Relaxed structures from a DFT study of Mn on Ge's site at the 90° Shockley partial in Ge (Fd-3m)

They can include metastable forms and reference structures, such as a clean host or a free molecule. Learned potentials proposed many of the starting structures, and made any amorphous part.

The defect in the dipole's cell (Ge575Mn, net moment 3 μB), relaxed in r2SCAN:
576
Lattice="19.6666 -19.7399 -0.006 21.9507 19.7399 -0.0039 0 0 16.0607" pbc="T T T"
Ge 17.184 -13.559 0.049
Ge 24.11 -13.548 0.04
Ge 19.496 -12.736 0.038
Ge 26.379 -12.674 0.029
Ge 12.455 -10.283 0.035
Ge 19.464 -10.273 -0.007
Ge 14.794 -9.449 -0.001
Ge 30.982 -6.226 0.007
Ge 32.076 6.048 0.043
Ge 34.408 6.951 0.05
Ge 27.414 9.457 -0.004
Ge 22.745 10.285 -0.005
Ge 29.753 10.291 0.032
Ge 15.834 12.7 0.046
Ge 22.711 12.747 0.043
Ge 21.939 -16.85 0.103
Ge 17.287 -16.021 0.094
Ge 7.799 -6.944 0.057
Ge 10.131 -6.04 0.051
Ge 10.119 -3.517 0.073
Ge 5.273 -2.867 0.118
Ge 36.93 2.874 0.108
Ge 9.038 3.032 0.117
Ge 32.084 3.523 0.063
Ge 4.543 3.736 0.103
Ge 18.101 13.566 0.052
Ge 25.023 13.569 0.051
Ge 17.991 16.019 0.106
Ge 24.917 16.031 0.098
Ge 20.263 16.866 0.107
Ge 33.16 -3.081 0.216
Ge 39.618 -0.412 0.197
Ge 2.584 0.427 0.206
Ge 4.938 -0.406 0.272
Ge 37.261 0.412 0.263
Ge 32.726 -0.678 0.533
Ge 9.485 0.654 0.55
Ge 30.346 -0.743 1.414
Ge 11.861 0.67 1.49
Ge 25.762 0.419 1.741
Ge 16.446 -0.413 1.76
Ge 23.401 -0.405 1.812
Ge 18.808 0.414 1.819
Ge 29.778 -10.218 1.938
Ge 25.228 -6.991 1.938
Ge 20.667 -6.162 1.937
Ge 27.528 -6.193 1.914
Ge 27.648 -3.761 1.85
Ge 20.781 -3.7 1.891
Ge 13.729 -3.628 1.897
Ge 30.009 -3.157 1.901
Ge 16.132 -2.862 1.887
Ge 23.117 -2.858 1.873
Ge 19.099 2.866 1.885
Ge 26.076 2.869 1.878
Ge 12.306 3.051 1.864
Ge 28.479 3.632 1.88
Ge 21.432 3.709 1.892
Ge 14.619 3.758 1.875
Ge 28.545 6.119 1.949
Ge 14.678 6.199 1.92
Ge 21.543 6.172 1.939
Ge 16.98 6.997 1.943
Ge 23.873 6.998 1.947
Ge 10.121 7.105 1.938
Ge 22.956 -12.73 2.041
Ge 15.971 -10.273 2.011
Ge 22.918 -10.276 1.993
Ge 18.301 -9.454 1.995
Ge 11.288 -9.423 2.043
Ge 25.209 -9.433 1.981
Ge 32.101 -7.105 1.968
Ge 18.336 -6.988 1.95
Ge 11.303 -6.911 2.046
Ge 13.663 -6.114 1.958
Ge 7.85 6.261 2.049
Ge 30.904 6.919 2.038
Ge 17.001 9.442 1.99
Ge 30.919 9.43 2.04
Ge 23.907 9.464 1.996
Ge 12.44 10.222 1.959
Ge 19.291 10.286 1.999
Ge 26.237 10.282 2.007
Ge 18.479 -16.848 2.111
Ge 20.77 -16.017 2.102
Ge 13.668 -13.591 2.067
Ge 20.662 -13.561 2.052
Ge 15.994 -12.748 2.051
Ge 34.372 -6.264 2.071
Ge 6.586 -6.144 2.07
Ge 6.505 -3.668 2.111
Ge 36.55 -2.884 2.137
Ge 8.824 -2.766 2.12
Ge 33.379 2.765 2.106
Ge 5.687 2.899 2.122
Ge 35.699 3.67 2.102
Ge 7.909 3.829 2.113
Ge 19.253 12.742 2.051
Ge 26.212 12.756 2.051
Ge 21.546 13.573 2.058
Ge 21.432 16.029 2.107
Ge 23.724 16.861 2.112
Ge 34.34 -3.834 2.166
Ge 1.468 -0.415 2.206
Ge 40.735 0.428 2.198
Ge 36.157 -0.436 2.302
Ge 6.048 0.447 2.303
Ge 8.429 -0.323 2.487
Ge 33.771 0.316 2.475
Ge 29.281 0.284 3.513
Ge 12.926 -0.309 3.573
Ge 26.881 -0.424 3.721
Ge 15.325 0.427 3.742
Ge 26.561 -2.87 3.843
Ge 19.927 -0.418 3.832
Ge 22.28 0.429 3.826
Ge 28.636 -7.025 3.929
Ge 24.117 -6.147 3.938
Ge 17.283 -3.696 3.901
Ge 24.235 -3.691 3.879
Ge 19.644 -2.873 3.893
Ge 12.557 -2.76 3.896
Ge 29.652 2.749 3.869
Ge 15.669 2.874 3.874
Ge 22.565 2.883 3.894
Ge 17.988 3.697 3.896
Ge 24.925 3.708 3.891
Ge 11.257 3.934 3.897
Ge 18.092 6.155 3.945
Ge 25.028 6.174 3.947
Ge 11.262 6.337 3.934
Ge 13.58 7.03 3.938
Ge 26.372 -12.687 4.046
Ge 12.455 -10.283 4.05
Ge 19.464 -10.274 4.008
Ge 26.341 -10.254 3.994
Ge 14.794 -9.449 4.014
Ge 21.776 -9.445 3.995
Ge 28.631 -9.443 3.951
Ge 14.825 -6.963 3.97
Ge 21.806 -6.985 3.951
Ge 30.959 -6.345 3.962
Ge 17.179 -6.163 3.952
Ge 30.981 -3.945 3.962
Ge 20.402 6.996 3.952
Ge 27.382 6.973 3.959
Ge 13.587 9.447 3.968
Ge 20.434 9.457 4.001
Ge 27.413 9.459 4.009
Ge 15.877 10.256 4.01
Ge 22.744 10.286 4.009
Ge 29.752 10.291 4.046
Ge 21.935 -16.854 4.118
Ge 17.289 -16.019 4.11
Ge 17.185 -13.558 4.065
Ge 24.105 -13.557 4.056
Ge 19.497 -12.735 4.053
Ge 7.798 -6.944 4.072
Ge 10.13 -6.04 4.066
Ge 10.117 -3.517 4.088
Ge 5.273 -2.867 4.132
Ge 36.934 2.877 4.125
Ge 9.038 3.031 4.132
Ge 32.087 3.517 4.075
Ge 4.538 3.73 4.118
Ge 32.076 6.044 4.056
Ge 34.408 6.951 4.064
Ge 15.852 12.688 4.072
Ge 22.711 12.748 4.058
Ge 18.114 13.566 4.073
Ge 25.022 13.571 4.065
Ge 18.02 16.018 4.139
Ge 24.916 16.032 4.112
Ge 20.284 16.867 4.132
Ge 33.192 -3.026 4.166
Ge 39.625 -0.413 4.215
Ge 2.582 0.424 4.221
Ge 4.938 -0.406 4.286
Ge 37.269 0.418 4.283
Ge 32.727 -0.645 4.562
Ge 9.484 0.653 4.566
Ge 30.341 -0.655 5.47
Ge 11.861 0.669 5.506
Ge 16.444 -0.411 5.775
Ge 23.4 -0.404 5.824
Ge 18.805 0.415 5.833
Ge 25.761 0.422 5.754
Ge 27.532 -6.185 5.93
Ge 20.78 -3.699 5.902
Ge 27.591 -3.746 5.873
Ge 13.728 -3.627 5.911
Ge 29.899 -3.027 5.891
Ge 16.13 -2.861 5.901
Ge 23.116 -2.857 5.883
Ge 19.098 2.867 5.9
Ge 26.076 2.872 5.889
Ge 12.306 3.05 5.879
Ge 28.48 3.632 5.886
Ge 21.43 3.711 5.906
Ge 14.62 3.753 5.894
Ge 14.681 6.191 5.942
Ge 15.972 -10.271 6.026
Ge 22.918 -10.274 6.009
Ge 29.777 -10.226 5.956
Ge 18.301 -9.453 6.01
Ge 25.209 -9.431 5.996
Ge 32.096 -7.105 5.977
Ge 18.335 -6.987 5.965
Ge 25.231 -6.986 5.952
Ge 20.665 -6.161 5.953
Ge 13.663 -6.113 5.973
Ge 28.545 6.121 5.958
Ge 21.541 6.173 5.954
Ge 16.982 6.993 5.962
Ge 23.871 7 5.96
Ge 10.12 7.1 5.955
Ge 17.005 9.437 6.011
Ge 23.906 9.466 6.011
Ge 12.438 10.225 5.973
Ge 19.294 10.284 6.018
Ge 26.235 10.286 6.02
Ge 18.48 -16.847 6.127
Ge 20.771 -16.017 6.117
Ge 13.671 -13.586 6.082
Ge 20.663 -13.56 6.068
Ge 15.996 -12.744 6.066
Ge 22.956 -12.73 6.057
Ge 11.289 -9.422 6.058
Ge 11.304 -6.911 6.06
Ge 34.365 -6.252 6.073
Ge 6.586 -6.143 6.085
Ge 6.503 -3.668 6.127
Ge 36.534 -2.886 6.146
Ge 8.823 -2.766 6.136
Ge 33.383 2.777 6.126
Ge 5.686 2.897 6.137
Ge 35.701 3.679 6.117
Ge 7.908 3.826 6.129
Ge 7.849 6.257 6.065
Ge 30.904 6.919 6.051
Ge 30.92 9.43 6.054
Ge 19.259 12.739 6.072
Ge 26.211 12.758 6.066
Ge 21.55 13.571 6.077
Ge 21.444 16.028 6.131
Ge 23.732 16.859 6.133
Ge 34.317 -3.82 6.155
Ge 1.47 -0.417 6.223
Ge 40.739 0.429 6.216
Ge 36.161 -0.434 6.316
Ge 6.047 0.445 6.319
Ge 8.428 -0.323 6.503
Ge 33.781 0.336 6.495
Ge 29.274 0.332 7.548
Ge 12.927 -0.309 7.589
Ge 26.877 -0.412 7.739
Ge 19.925 -0.418 7.845
Ge 15.326 0.427 7.761
Ge 22.277 0.43 7.838
Ge 28.632 -7.023 7.945
Ge 30.956 -3.922 7.894
Ge 17.28 -3.697 7.913
Ge 24.215 -3.685 7.898
Ge 19.64 -2.872 7.904
Ge 26.531 -2.858 7.867
Ge 12.559 -2.76 7.912
Ge 29.646 2.779 7.891
Ge 15.669 2.873 7.894
Ge 22.564 2.884 7.907
Ge 17.989 3.695 7.914
Ge 24.924 3.711 7.903
Ge 11.257 3.933 7.913
Ge 19.464 -10.273 8.023
Ge 26.34 -10.253 8.009
Ge 14.795 -9.447 8.029
Ge 21.774 -9.445 8.01
Ge 28.63 -9.442 7.964
Ge 14.825 -6.963 7.985
Ge 21.806 -6.984 7.965
Ge 30.948 -6.322 7.961
Ge 17.179 -6.163 7.967
Ge 24.116 -6.144 7.953
Ge 18.093 6.153 7.963
Ge 25.028 6.177 7.96
Ge 11.262 6.334 7.951
Ge 13.578 7.033 7.955
Ge 20.403 6.995 7.97
Ge 27.38 6.981 7.968
Ge 13.582 9.451 7.982
Ge 20.435 9.455 8.019
Ge 27.412 9.464 8.02
Ge 15.872 10.262 8.022
Ge 22.746 10.284 8.027
Ge 21.935 -16.854 8.134
Ge 17.289 -16.018 8.126
Ge 17.185 -13.557 8.08
Ge 24.105 -13.557 8.071
Ge 19.497 -12.735 8.069
Ge 26.371 -12.687 8.06
Ge 12.456 -10.281 8.065
Ge 7.799 -6.943 8.087
Ge 10.131 -6.039 8.081
Ge 10.119 -3.516 8.103
Ge 36.934 2.879 8.14
Ge 9.038 3.03 8.148
Ge 32.088 3.528 8.092
Ge 4.538 3.73 8.134
Ge 32.076 6.051 8.073
Ge 34.409 6.954 8.08
Ge 29.753 10.292 8.06
Ge 15.84 12.695 8.079
Ge 22.713 12.746 8.077
Ge 18.106 13.567 8.084
Ge 25.024 13.568 8.084
Ge 18.009 16.02 8.148
Ge 24.917 16.029 8.135
Ge 20.276 16.866 8.146
Ge 33.172 -3.02 8.16
Ge 5.273 -2.868 8.152
Ge 39.626 -0.412 8.23
Ge 2.582 0.424 8.238
Ge 4.937 -0.407 8.303
Ge 37.271 0.419 8.298
Ge 32.723 -0.637 8.57
Ge 9.484 0.652 8.581
Ge 30.338 -0.644 9.476
Ge 11.861 0.668 9.522
Ge 29.89 -3.024 9.838
Ge 16.448 -0.413 9.791
Ge 23.393 -0.401 9.838
Ge 25.751 0.432 9.769
Ge 27.53 -6.178 9.944
Ge 20.766 -3.699 9.916
Ge 27.581 -3.737 9.882
Ge 13.731 -3.627 9.928
Ge 16.135 -2.863 9.919
Ge 23.093 -2.853 9.896
Ge 18.809 0.413 9.851
Ge 19.101 2.865 9.916
Ge 26.072 2.881 9.904
Ge 12.306 3.05 9.896
Ge 21.434 3.708 9.923
Ge 28.469 3.665 9.897
Ge 14.618 3.758 9.912
Ge 15.972 -10.27 10.041
Ge 22.918 -10.273 10.023
Ge 29.775 -10.222 9.97
Ge 18.301 -9.453 10.026
Ge 25.208 -9.429 10.01
Ge 32.084 -7.083 9.986
Ge 18.336 -6.987 9.981
Ge 25.23 -6.984 9.966
Ge 20.666 -6.161 9.968
Ge 13.664 -6.113 9.989
Ge 28.54 6.142 9.97
Ge 14.677 6.2 9.961
Ge 21.544 6.17 9.97
Ge 16.98 6.996 9.976
Ge 23.874 6.997 9.977
Ge 10.12 7.104 9.969
Ge 17.001 9.44 10.024
Ge 23.909 9.463 10.027
Ge 12.431 10.242 9.983
Ge 19.291 10.285 10.033
Ge 26.238 10.28 10.039
Ge 18.479 -16.848 10.143
Ge 20.77 -16.017 10.133
Ge 13.671 -13.586 10.098
Ge 20.663 -13.56 10.083
Ge 15.996 -12.744 10.082
Ge 22.955 -12.729 10.072
Ge 11.289 -9.42 10.073
Ge 11.304 -6.91 10.076
Ge 34.358 -6.246 10.083
Ge 6.587 -6.144 10.101
Ge 6.507 -3.669 10.143
Ge 33.383 2.776 10.14
Ge 35.701 3.679 10.133
Ge 7.908 3.827 10.143
Ge 7.849 6.259 10.079
Ge 30.904 6.925 10.067
Ge 30.92 9.434 10.07
Ge 19.252 12.741 10.085
Ge 26.213 12.754 10.084
Ge 21.544 13.572 10.091
Ge 21.429 16.028 10.15
Ge 34.297 -3.816 10.158
Ge 36.517 -2.886 10.155
Ge 8.825 -2.767 10.152
Ge 1.468 -0.417 10.24
Ge 40.736 0.428 10.232
Ge 5.687 2.898 10.152
Ge 23.722 16.858 10.152
Ge 36.159 -0.433 10.327
Ge 6.048 0.446 10.334
Ge 8.428 -0.323 10.518
Ge 33.78 0.333 10.508
Ge 29.259 0.38 11.527
Ge 12.928 -0.31 11.604
Ge 26.874 -0.404 11.746
Ge 15.327 0.426 11.774
Ge 30.916 -3.889 11.86
Ge 17.285 -3.697 11.934
Ge 24.202 -3.682 11.904
Ge 19.646 -2.874 11.928
Ge 12.559 -2.76 11.928
Ge 26.509 -2.849 11.867
Ge 19.928 -0.419 11.864
Ge 22.281 0.427 11.86
Ge 29.641 2.808 11.891
Ge 15.67 2.872 11.907
Ge 22.567 2.882 11.926
Ge 17.989 3.696 11.928
Ge 24.927 3.708 11.925
Ge 11.257 3.935 11.928
Ge 19.465 -10.273 12.039
Ge 26.34 -10.25 12.023
Ge 14.795 -9.447 12.044
Ge 21.776 -9.443 12.026
Ge 28.629 -9.435 11.977
Ge 14.826 -6.962 12.001
Ge 21.809 -6.983 11.982
Ge 28.633 -7.015 11.958
Ge 30.941 -6.292 11.975
Ge 17.18 -6.164 11.983
Ge 24.12 -6.141 11.969
Ge 18.093 6.155 11.976
Ge 25.03 6.174 11.979
Ge 11.26 6.338 11.965
Ge 13.572 7.049 11.973
Ge 20.404 6.995 11.984
Ge 27.384 6.973 11.994
Ge 13.571 9.474 12
Ge 20.435 9.455 12.032
Ge 27.414 9.458 12.043
Ge 15.868 10.264 12.035
Ge 22.746 10.284 12.041
Ge 21.936 -16.853 12.149
Ge 17.287 -16.02 12.142
Ge 17.185 -13.558 12.096
Ge 24.105 -13.555 12.086
Ge 19.497 -12.735 12.084
Ge 26.371 -12.684 12.074
Ge 12.456 -10.28 12.08
Ge 7.8 -6.944 12.103
Ge 10.132 -6.04 12.097
Ge 10.12 -3.517 12.119
Ge 32.087 3.531 12.105
Ge 4.539 3.732 12.149
Ge 32.077 6.053 12.087
Ge 34.409 6.955 12.094
Ge 29.753 10.292 12.077
Ge 15.834 12.696 12.089
Ge 22.711 12.746 12.09
Ge 18.099 13.569 12.099
Ge 25.023 13.568 12.097
Ge 24.918 16.03 12.146
Ge 33.144 -3.023 12.165
Ge 5.274 -2.867 12.165
Ge 39.619 -0.412 12.247
Ge 36.931 2.876 12.156
Ge 9.038 3.032 12.163
Ge 17.976 16.019 12.169
Ge 20.252 16.864 12.167
Ge 4.938 -0.406 12.318
Ge 2.582 0.425 12.252
Ge 37.264 0.415 12.314
Ge 32.705 -0.64 12.57
Ge 9.485 0.654 12.596
Ge 30.303 -0.626 13.427
Ge 11.862 0.67 13.537
Ge 29.892 -2.98 13.817
Ge 16.447 -0.413 13.806
Ge 25.764 0.421 13.792
Ge 20.783 -3.699 13.941
Ge 27.589 -3.716 13.86
Ge 13.73 -3.628 13.943
Ge 16.133 -2.863 13.935
Ge 23.119 -2.859 13.926
Ge 23.403 -0.406 13.859
Ge 18.808 0.413 13.866
Ge 19.1 2.865 13.931
Ge 26.077 2.87 13.925
Ge 12.307 3.051 13.91
Ge 28.481 3.632 13.931
Ge 21.433 3.709 13.939
Ge 14.619 3.758 13.922
Ge 22.922 -10.27 14.039
Ge 29.773 -10.217 13.983
Ge 18.301 -9.454 14.041
Ge 25.213 -9.422 14.025
Ge 18.336 -6.988 13.996
Ge 25.243 -6.977 13.983
Ge 32.056 -7.039 14.026
Ge 20.667 -6.161 13.984
Ge 27.542 -6.156 13.958
Ge 13.663 -6.114 14.004
Ge 28.546 6.119 13.997
Ge 14.678 6.198 13.968
Ge 21.544 6.171 13.986
Ge 16.98 6.999 13.989
Ge 23.874 6.998 13.993
Ge 10.12 7.106 13.985
Ge 17 9.444 14.036
Ge 23.908 9.463 14.042
Ge 12.418 10.269 14.006
Ge 19.291 10.286 14.045
Ge 20.771 -16.015 14.148
Ge 13.666 -13.59 14.112
Ge 20.664 -13.558 14.098
Ge 15.993 -12.747 14.096
Ge 22.958 -12.726 14.087
Ge 15.97 -10.273 14.056
Ge 11.289 -9.422 14.089
Ge 11.304 -6.911 14.092
Ge 34.35 -6.258 14.096
Ge 6.587 -6.144 14.116
Ge 35.693 3.672 14.147
Ge 7.849 6.262 14.094
Ge 30.904 6.92 14.084
Ge 30.92 9.431 14.086
Ge 26.237 10.282 14.055
Ge 19.251 12.742 14.097
Ge 26.213 12.755 14.098
Ge 21.544 13.572 14.104
Ge 18.48 -16.847 14.157
Ge 34.229 -3.836 14.185
Ge 6.506 -3.668 14.158
Ge 36.469 -2.893 14.183
Ge 8.825 -2.766 14.167
Ge 40.736 0.429 14.245
Ge 33.372 2.766 14.158
Ge 5.687 2.899 14.167
Ge 7.909 3.83 14.159
Ge 21.433 16.028 14.155
Ge 23.725 16.86 14.161
Ge 1.468 -0.415 14.254
Ge 36.142 -0.437 14.342
Ge 6.049 0.447 14.348
Ge 8.429 -0.322 14.533
Ge 33.761 0.315 14.517
Ge 12.927 -0.309 15.619
Ge 29.287 0.297 15.563
Mn 30.903 -3.817 15.83
Ge 26.887 -0.423 15.772
Ge 15.326 0.427 15.789
Ge 17.284 -3.698 15.948
Ge 24.244 -3.685 15.937
Ge 19.645 -2.874 15.942
Ge 26.574 -2.873 15.898
Ge 12.558 -2.76 15.942
Ge 19.928 -0.419 15.879
Ge 22.282 0.427 15.873
Ge 29.652 2.75 15.931
Ge 15.669 2.874 15.92
Ge 22.566 2.882 15.941
Ge 17.989 3.697 15.942
Ge 24.927 3.706 15.939
Ge 11.257 3.935 15.943
Ge 26.35 -10.235 16.038
Ge 21.776 -9.444 16.041
Ge 28.647 -9.416 15.992
Ge 14.825 -6.964 16.016
Ge 21.81 -6.983 15.996
Ge 28.666 -6.982 15.973
Ge 17.179 -6.164 15.998
Ge 24.122 -6.144 15.984
Ge 18.093 6.156 15.99
Ge 25.029 6.173 15.994
Ge 11.261 6.338 15.979
Ge 13.575 7.042 15.978
Ge 20.402 6.996 15.998
Ge 27.383 6.972 16.008
Ge 13.576 9.465 16.001
Ge 20.434 9.457 16.046
Ge 15.87 10.266 16.05
